| compound | symmetry | system | functional | remark | result |
|---|---|---|---|---|---|
| monoclinic hafnium dioxide | P2$_{1}$/c | N$_{O}$-N$_{O}$ associate, charge state +1, 3-fold coordinated O site, C1 symmetry | PBEsol at r²SCAN's lattice | - | bond length N-N (at the defect) 1.360 Å |
| bare Si(100), with buckled dimers (p(2×2)) | - | N atom (bonded to N, and to Si of the surface) of intact adsorbed N2O, coverage 0.85 per nm² | r²SCAN+rVV10 | at best metastable, as a reacted form is lower | bond length N-N 1.30 Å; bond length N-Si (to the surface) 1.80 Å; height above the adsorbate-free surface's top heavy atom 1.3 Å |